Calculated properties

Task: estimate the r²SCAN-D4//ωB97X-D3(BJ) result for gaseous Hf(NH3) (name: amminehafnium) (remark: not checked against measurements).
Answer: ionisation energy (vertical) 5.37 eV and adiabatic IE 5.28 eV

Task: estimate the transition-state theory on rev-vdW-DF2//r²SCAN+rVV10 result for bis(ethylcyclopentadienyl)ruthenium adsorbed on a full inhibitor layer of acetylacetone (enol) (bound by Hacac + OH* → C5H7O2* + H2O; 3.0 per nm²) on hydroxylated monoclinic ZrO2(-111), with 4.5 bridging OH per nm² (1.33 nm² cell, gas at 10 Pa) (remark: not checked against measurements; with estimated vibrations).
Answer: log10 of the fractional coverage of physisorbed or chemisorbed intact molecules in equilibrium with the gas at 250 °C, not counting reactions -9.3

Q: What does r²SCAN+rVV10 give for Ti adatom on freestanding O-doped divacancy graphene with 4 O atoms substituted at the vacancy edge (transition state for permeation through the layer)?
A: The perpendicular distance from the mid-plane of the sheet is 0.00 Å, the Ti Bader charge is 1.43 e, the local magnetic moment on the Ti atom from Hirshfeld partitioning is 1.87 μB, the total magnetic moment is 2.08 μB, the shortest Ti–O interatomic distance is 1.97 Å and the E_def(sheet) is 0.85 eV.

Task: estimate the PBE0-D3(BJ)//ωB97X-D3(BJ) result for electron-impact ion-pair formation from gas-phase GeBrI giving GeBr⁺ and I⁻ (remark: not checked against measurements).
Answer: thermochemical threshold at 0 K 7.17 eV

Q: What does DFT-r2SCAN give for Zn0.67Mg0.33O (wurtzite), La content 8.33% of cation sites, compensating cation vacancies 4.17% of cation sites (stress-free, Zn26Mg16La4O48 SQS supercell, one configuration) (remark: the same calculation in r2SCAN+rVV10 missed its lab check)?
A: The ion-clamped dielectric constant perpendicular to c is 3.65 and the ε∞ (E ∥ c) is 3.73.

Q: What does DFT-PBEsol give for an individual Ru atom on an uncovered RuO2(110) substrate (no reaction with the surface) (remark: the same calculation in r2SCAN+rVV10 missed its lab check; the slab's magnetism may be an artefact)?
A: The energy required to remove the adatom from the surface to vacuum as a free atom is 4.70 eV.

Task: estimate the r²SCAN molecular dynamics result for the recoil ejection of SiF from the surface of hydrogen-terminated silicon (100)-(2×1) with singly capped dimer atoms and 0.8 × 10¹⁴ cm⁻² of fluorine in place of hydrogen (COM kick to SiF along the outward normal, 3 Si-Si bonds to slab, group's Si at depth 1.51 Å from topmost atom, A_cell = 1.18 nm², T = 0 K) (remark: this method missed its lab check on differences between elements' cohesive energies; the threshold for a recoil of one of its atoms alone could be quite different).
Answer: min. recoil energy required for ejection 8.46 eV and threshold recoil energy divided by the unrelaxed removal energy 1.32

Q: What does CCSD(T)//ωB97X-D3(BJ) give for electron-impact ion-pair formation from gas-phase SnFI2 giving rearranged SnI2⁺ and F⁻ (remark: not checked against measurements)?
A: The thermochemical threshold at 0 K is 8.57 eV.

Task: estimate the transition-state theory on r²SCAN-D4//PBE0-D3(BJ) result for the gas-phase reaction Rh(MeCp)(C2H4)2 + H2 → RhH(C2H4)2 + MeCpH (remark: not checked against measurements; the saddle lies below the separated products; oxidative addition wasn't searched).
Answer: base-10 logarithm of the per-molecule reaction rate in s⁻¹ at 200 °C and p(co-reactant) = 100 Pa -12.2, base-10 logarithm of the per-molecule reaction rate in s⁻¹ at 300 °C and p(co-reactant) = 100 Pa -9.3 and base-10 logarithm of the per-molecule reaction rate in s⁻¹ at 400 °C and p(co-reactant) = 100 Pa -7.4

Q: What does DD-r²SCAN give for Si at the Hf position in HZO [Pc] (atomically ordered alloy, global-minimum geometry for each charge state q) (remark: the supercell may bias an open shell's anisotropy; not checked against measurements)?
A: The lowest principal value of the elastic dipole tensor for q = -1, E_F = E_VBM (positive = expansive) is 3.0 eV, the middle of the three eigenvalues of the elastic dipole P, charge state q = -1, Fermi level pinned at the VBM, P > 0 for expansion is 4.6 eV and the maximum eigenvalue of the elastic dipole tensor P_ij for q = -1 and E_F = E_VBM (positive = expansive) is 7.2 eV.

Task: estimate the collision theory for hard spheres 5 Å across result for the gas-phase formation of PtHCl(CO)2 and AlH2Cl from PtCl2(CO)2 and AlH3 via ligand exchange (remark: not checked against measurements; no saddle was found, and the real rate may be far lower).
Answer: upper bound on log10(k_∞/cm³ molecule⁻¹ s⁻¹) at 100 °C -9.4, upper bound on log10(k_∞/cm³ molecule⁻¹ s⁻¹) at 200 °C -9.3, upper bound on log10(k_∞/cm³ molecule⁻¹ s⁻¹) at 300 °C -9.3 and upper bound on log10(k_∞/cm³ molecule⁻¹ s⁻¹) at 400 °C -9.2

Q: What does harmonic transition-state theory on rev-vdW-DF2 give for the decomposition of adsorbed cyclo[CH2CH2CH2CHCHCH] to adsorbed 1,3-cyclohexadiene and adsorbed H on Mo(111) (chd: 1,3-cyclohexadiene) (remark: this method missed its lab check on barriers)?
A: The log10(k_f/s⁻¹) at 200 °C is 12.1, the log10(k_f/s⁻¹) at 300 °C is 12.3, the log10(k_f/s⁻¹) at 400 °C is 12.4 and the 300 °C reverse rate constant per site at unit coverages, log10(k/s⁻¹) is 7.3.